Calculated properties

H/Si(111) at 1 ML on top Si sites with 5.2 H atoms per nm² swapped for Br, one impact of a neutral 25 eV Ar atom, θ = 0°, impact point 0.1 Å from the uppermost Si atom, impact parameter 0.11 Å to an H at +1.5 Å and 0.10 Å to an Si at 0 Å relative to the top, T_s = 0 K by r²SCAN molecular dynamics (remark: not checked against measurements; one trajectory, not a mean) -> final translational energy E_f of scattered Ar 2.19 eV, E_f/E_i of the scattered Ar 8.7 %, outgoing angle of the reflected argon atom with respect to the surface normal 18 degrees, deflection angle of the reflected Ar from its incoming direction 162 degrees
GaN(0001) with θ(Cl) = 3/4 ML, 1 ML being one per top Ga, one impact of a neutral 25 eV Ar atom, normal incidence, aimed 0.1 Å from the highest atom (Cl), path passing 0.13 Å from Cl 2.1 Å above the top and 0.40 Å from Ga at the top, slab at 0 K by r²SCAN molecular dynamics (remark: not checked against measurements; the total energy wasn't well conserved; one trajectory, not a mean) -> final translational energy E_f of scattered Ar 2.32 eV, E_f/E_i of the scattered Ar 9.3 %